When F6ReSr (R-3m, #166) (at the lattice parameters of BaReF6) is calculated with TM (remark: doubtful), the electron effective mass is 5.17 m_0. When Y2PdZn (P4/mmm) is calculated with r²SCAN, the elastic stiffness constant C13 is 53.82 GPa, the elastic stiffness constant C33 is 112.3 GPa, the elastic stiffness constant C44 is 33.06 GPa, the polycrystalline Poisson's ratio ν (Hill average) is 0.306, the polycrystalline P-wave velocity is 4.328 km/s and the polycrystalline shear wave velocity is 2.288 km/s. We ran OFR2 on Co2IrRu3Ta2 (Pmm2, #25) and found that its calculated band gap is 0.00 eV. When Al4Ga2P3Sb3 (Pmm2, #25) is calculated with TASK, the hole eff. mass (directional harmonic avg.) is 0.245 m_0.